Calculated properties

germanium (Ge) in No. 227, Bi solute atom at an Ge lattice site, coherent TB on (111),, defect charge 0, associated charge carrier included, high-doping limit; r2SCAN (VASP) (remark: not checked against measurements); E_seg at the site nearest the fault plane, negative for binding -0.077 eV
gallium mononitride (GaN) in No. 186, boron at a substitutional gallium site at the extrinsic stacking fault on the (0001) plane, q = 0; DFT (r2SCAN) (remark: not checked against measurements); E_seg at the site nearest the fault plane, negative for binding -0.013 eV; segregation energy at the lowest-energy site near the fault (negative = bound) -0.019 eV; Δγ per 1% of sites (dilute random solution estimate) -1.8 mJ/m²
In in place of one Co atom 0.1 Å below the Co/Si-terminated CoSi(100) surface, In relaxes off the site; RPBE on rescaled rev-vdW-DF2 geometries (remark: the same calculation in rev-vdW-DF2 missed its lab check on pure metals); segregation energy relative to the equivalent site 4.3 Å below the surface (negative if this site is favored) -3.81 eV
gold (Au) in No. 225, substitutional Zr on the Au site at the (111) intrinsic stacking fault; PBEsol on rescaled r2SCAN geometries (VASP) (remark: not checked against measurements); E_seg at the site nearest the fault plane, negative for binding 0.030 eV; segregation energy at the lowest-energy site near the fault (negative = bound) -0.001 eV
carborundum (SiC) in No. 186, N substituting for C at the (0001) single Shockley-type stacking fault, (4,2) in Zhdanov notation,, polytype 6H, Zhdanov numbers along the outward normal of the Si face, net charge +1; HSE06 on r2SCAN geometries (remark: not checked against measurements); dopant segregation energy at the site closest to the fault plane, taken from the side of the polar fault with the lower dopant energy, negative values meaning segregation is favored 0.116 eV; minimum segregation energy over sites near the planar fault, for the side of the polar fault on which the defect has the lower energy, negative if bound to the fault 0.017 eV
Cl substituting for one Mo atom at a depth of 1.7 Å in Si-terminated hexagonal MoSi2(10-11), Cl moves off-site on relaxation; BEEF-vdW on rescaled rev-vdW-DF2 geometries (remark: the same calculation in rev-vdW-DF2 missed its lab check on pure metals; a host atom moved far off its site; metastable, as a structure with a displaced host atom lies lower; reference state: a host atom moved far off its site); segregation energy relative to the equivalent site 4.6 Å below the surface (negative if this site is favored) -3.83 eV
osmium (Os) in No. 194, zinc on an osmium site at an I2-type (0001) stacking fault; DFT (r2SCAN) (remark: not checked against measurements; the reference site may not be converged); E_seg at the site nearest the fault plane, negative for binding -0.580 eV
BN in F-43m, Cd on B's site at the coherent twin boundary on (111), a rotation twin, charge -1; DFT (r2SCAN) (remark: not checked against measurements); dopant segregation energy at the site closest to the fault plane, taken from the side of the polar fault with the lower dopant energy, negative values meaning segregation is favored -0.218 eV; minimum segregation energy over sites near the planar fault, for the side of the polar fault on which the defect has the lower energy, negative if bound to the fault -0.326 eV
indium mononitride (InN) in No. 186, titanium on an indium site at an I2-type (0001) stacking fault, q = +1; HSE06 on r2SCAN geometries (remark: not checked against measurements); dopant segregation energy at the site closest to the fault plane, taken from the side of the polar fault with the lower dopant energy, negative values meaning segregation is favored 0.143 eV; minimum segregation energy over sites near the planar fault, for the side of the polar fault on which the defect has the lower energy, negative if bound to the fault -0.003 eV
I_Zr in ZrSi2(021) (Si-terminated, site depth 4.3 Å), axes c < a < b, I relaxes off the site; BEEF-vdW on rescaled rev-vdW-DF2 geometries (remark: the same calculation in rev-vdW-DF2 missed its lab check on pure metals; reference state: a host atom moved far off its site); segregation energy relative to the equivalent site 4.6 Å below the surface (negative if this site is favored) 0.71 eV
Cu in Fm-3m, Te on Cu's site at the intrinsic stacking fault on (111); PBEsol on r2SCAN geometries (remark: not checked against measurements); E_seg at the site nearest the fault plane, negative for binding -0.165 eV
ruthenium monoaluminide (RuAl) in No. 221, Al-site Ga at the (110) generalized stacking fault, at the energy maximum along the [001] slip path,; DFT (r2SCAN) (remark: not checked against measurements; this method probably overstates the magnetism; the straight path's top, though a path that relaxes sideways is lower); E_seg at the site nearest the fault plane, negative for binding -0.134 eV
molybdenum (Mo) in No. 229, Pt substituting for Mo at the unstable stacking fault for 1/2[11-1] slip on (112); DFT (r2SCAN) (remark: not checked against measurements); E_seg at the site nearest the fault plane, negative for binding -1.101 eV
C in place of one Si atom 4.5 Å below the Si-terminated CoSi2(111) surface; BEEF-vdW on rescaled rev-vdW-DF2 geometries (remark: the same calculation in rev-vdW-DF2 missed its lab check on pure metals; the thin clean slab is slightly more stable with its upper planes slid; a whole plane shifted sideways, so it may depend on the slab's size; in this small cell a structure with slid planes lies lower; reference state: a whole plane shifted sideways, so it may depend on the slab's size); segregation energy relative to the equivalent site 6.1 Å below the surface (negative if this site is favored) -0.15 eV
gallium(III) antimonide (GaSb) in No. 216, substitutional S on the Sb site at the (111) intrinsic stacking fault, q = +1; PBEsol on r2SCAN geometries (remark: not checked against measurements); dopant segregation energy at the site closest to the fault plane, taken from the side of the polar fault with the lower dopant energy, negative values meaning segregation is favored -0.010 eV
indium monophosphide (InP) in No. 216, Ge_In at the (110) APB, translated along the interface relative to the ideal geometry, total charge +1; HSE06 on r2SCAN geometries (remark: not checked against measurements; the reference site may not be converged); E_seg at the site nearest the fault plane, negative for binding -0.436 eV
Nb in Im-3m, In on Nb's site at the coherent twin boundary on (112), after sliding sideways from the ideal structure; RPBE on r2SCAN geometries (remark: not checked against measurements; the reference site may not be converged); E_seg at the site nearest the fault plane, negative for binding -0.050 eV
carbon (C) in No. 227, Bi solute atom at an C lattice site, coherent TB on (111),, q = +1; PBEsol on r2SCAN geometries (remark: not checked against measurements); E_seg at the site nearest the fault plane, negative for binding -0.550 eV
zinc monoxide (ZnO) in No. 186, Cu substituting for Zn at the I1 intrinsic stacking fault on (0001), q = -1; DFT (r2SCAN) (remark: not checked against measurements; the charge may not stay on the guest); dopant segregation energy at the site closest to the fault plane, taken from the side of the polar fault with the lower dopant energy, negative values meaning segregation is favored 0.039 eV; minimum segregation energy over sites near the planar fault, for the side of the polar fault on which the defect has the lower energy, negative if bound to the fault -0.009 eV
Hf in P63/mmc, interstitial He at the I2 stacking fault on (0001); RPBE on r2SCAN geometries (remark: not checked against measurements); defect–fault interaction energy at the energetically preferred fault site, negative if attractive -0.324 eV
Si in Fd-3m, Te on Si's site at the intrinsic stacking fault on (111), charge 0; HSE06 on r2SCAN geometries (VASP) (remark: not checked against measurements); E_seg at the site nearest the fault plane, negative for binding -0.173 eV
aluminum monophosphide (AlP) in No. 216, P vacancy at the (111) intrinsic stacking fault, q = +1; HSE06 on r2SCAN geometries (VASP) (remark: not checked against measurements; uncertain by about 0.005 eV from the potential step across the fault); dopant segregation energy at the site closest to the fault plane, taken from the side of the polar fault with the lower dopant energy, negative values meaning segregation is favored 0.019 eV; minimum segregation energy over sites near the planar fault, for the side of the polar fault on which the defect has the lower energy, negative if bound to the fault 0.012 eV
Al in Fm-3m, W on Al's site at the coherent twin boundary on (111); PBEsol on rescaled r2SCAN geometries (VASP) (remark: not checked against measurements; the reference site may not be converged); E_seg at the site nearest the fault plane, negative for binding -0.053 eV
cadmium(II) telluride (CdTe) in No. 216, substitutional Cl on the Te site at the (111) intrinsic stacking fault, q = +1; DFT (r2SCAN) (remark: not checked against measurements); dopant segregation energy at the site closest to the fault plane, taken from the side of the polar fault with the lower dopant energy, negative values meaning segregation is favored -0.008 eV; minimum segregation energy over sites near the planar fault, for the side of the polar fault on which the defect has the lower energy, negative if bound to the fault -0.012 eV
iridium (Ir) in No. 225, interstitial oxygen at an intrinsic stacking fault on the (111) plane; RPBE on r2SCAN geometries (remark: not checked against measurements); defect–fault interaction energy at the energetically preferred fault site, negative if attractive -0.051 eV
aluminium nitride (AlN) in No. 186, Al-site Be at an IDB* on the (10-10) plane, q = -1; DFT (r2SCAN) (remark: not checked against measurements); E_seg at the site nearest the fault plane, negative for binding -0.158 eV
titanium (Ti) in No. 194, lithium on a titanium site at an I2-type (0001) stacking fault; DFT (r2SCAN) (remark: not checked against measurements; this method probably overstates the magnetism); E_seg at the site nearest the fault plane, negative for binding -0.150 eV
zinc telluride (ZnTe) in No. 216, interstitial helium at a coherent (111) twin boundary, rotational twin, defect charge q = 0; PBEsol on r2SCAN geometries (remark: not checked against measurements); defect–fault interaction energy at the energetically preferred fault site, negative if attractive -0.100 eV
Pt in Fm-3m, Cu on Pt's site at the intrinsic stacking fault on (111); PBEsol on r2SCAN geometries (remark: not checked against measurements); E_seg at the site nearest the fault plane, negative for binding 0.033 eV; segregation energy at the lowest-energy site near the fault (negative = bound) -0.022 eV
CdSe in P63mc, Fe on Cd's site at the I2 stacking fault on (0001), charge +1; PBEsol on r2SCAN geometries (remark: not checked against measurements); dopant segregation energy at the site closest to the fault plane, taken from the side of the polar fault with the lower dopant energy, negative values meaning segregation is favored 0.030 eV; minimum segregation energy over sites near the planar fault, for the side of the polar fault on which the defect has the lower energy, negative if bound to the fault 0.012 eV
indium monoantimonide (InSb) in No. 216, substitutional As on the Sb site at the (111) intrinsic stacking fault, q = 0; PBEsol on rescaled r2SCAN geometries (VASP) (remark: not checked against measurements); E_seg at the site nearest the fault plane, negative for binding 0.011 eV; segregation energy at the lowest-energy site near the fault (negative = bound) 0.008 eV
B in place of one Ti atom 2.2 Å below the TiN(100) surface, B relaxes off the site; r2SCAN+rVV10 on rescaled rev-vdW-DF2 geometries (remark: the same calculation in rev-vdW-DF2 missed its lab check on pure metals; run without spin, though it may be magnetic; reference state: run without spin, though it may be magnetic); segregation energy relative to the equivalent site 4.2 Å below the surface (negative if this site is favored) 0.04 eV